DFT results

| Compound | System | Method | Remark | Result |
|---|---|---|---|---|
| SrRuO₃(010) on a FeP₂(101) substrate | - | r2SCAN+rVV10 | this method failed a lab check: work of separation | interface separation energy 2.86 J m⁻² |
| monoclinic HfO₂(101̄)/tetragonal BaTiO₃(110) heterostructure | - | r2SCAN+rVV10 with HSE06 band edges | - | valence band lineup (film measured from the substrate) -0.24 eV; conduction band lineup (film measured from the substrate) 2.14 eV |
| TiN(001)/InP(001) interface with interstitial H | impurity sheet density 1.43×10¹⁴ cm⁻² | HSE06 | the contact is strongly strained; an idealized interface; the same calculation in r2SCAN failed its lab check on Si and Ge | ΔE (interface interstitial minus main interface site) 0.00 eV; E_rel of an interstitial in the TiN interior vs. the main interface site 2.72 eV |
| rhombohedral MoS₂(0001)/Na₃P(0001) heterostructure | - | r2SCAN+rVV10 with HSE06 band edges | - | valence band lineup (film measured from the substrate) -0.71 eV; conduction band lineup (film measured from the substrate) -0.46 eV |
| film of a-TaO₁.₈₂N₀.₄₅ on 1L WS₂ | - | r2SCAN with hybrid band edges | a learned potential made the glass; this method failed its lab check | CBO (insulator relative to the semiconductor) 0.338 eV; VBO (hole barrier) 1.748 eV |
| P-6m2 MoC(10-10) on F-43m InP(110) | - | r2SCAN+rVV10 with HSE06 band edges | this method failed a lab check: a barrier's change between two metals on one substrate | n-type barrier height 0.09 eV; p-type barrier height 1.30 eV |
| ZrSi₂(021) on an AlAs(110) substrate | - | r2SCAN+rVV10 | this method failed a lab check: work of separation | interface separation energy 1.15 J m⁻² |
| Pm-3m SrTl(110) on I4/mmm Bi2O2Se(103) | - | r2SCAN+rVV10 | this method failed a lab check: work of separation | interface separation energy 1.45 J m⁻² |
| TiSi₂/GaAs(001) Schottky junction | - | r²SCAN | - | interfacial energy γ 1.31 J m⁻² |
| Mo(110) on N-ended Ta2N(0001) (ε-Fe2N structure) | - | r2SCAN+rVV10 | - | work of interfacial separation per unit area 4.08 J m⁻²; adhesion work (no more than twice the surface energy of the metal) 4.08 J m⁻²; θ_c 78 degrees; interfacial separation 1.31 Å |
| Zn(0001) on C(110) (diamond structure) | - | r2SCAN+rVV10 | this method failed its lab check | work of interfacial separation per unit area 2.45 J m⁻²; adhesion work (no more than twice the surface energy of the metal) 1.15 J m⁻²; θ_c 0 degrees |
| TiCu2Al on diamond(111) | - | r2SCAN with HSE06 band edges | this method failed its lab check | n-type barrier height 3.96 eV; p-type barrier height 1.33 eV |
| Pd₃S(110) on a Cu₃VSe₄(110) substrate | - | r2SCAN+rVV10 | - | d_min (film–substrate) 2.38 Å; interface dipole -0.65 eV |
| Pnma YScO3(110) on R-3c TeO3(01-12) | - | r2SCAN+rVV10 with HSE06 band edges | - | valence band lineup (film measured from the substrate) 0.29 eV; conduction band lineup (film measured from the substrate) 3.45 eV |
| cubic HfO₂(111) on an Y₃TaO₇(110) substrate | - | r2SCAN+rVV10 | - | interface separation energy 3.42 J m⁻²; d_min (film–substrate) 2.02 Å; interface dipole 0.60 eV |
| AlFe deposited on a-Al₂O₃ | - | r²SCAN | a learned potential made the glass; this method failed a lab check: effective work function on HfO₂ | effective work function (EWF) 3.638 eV |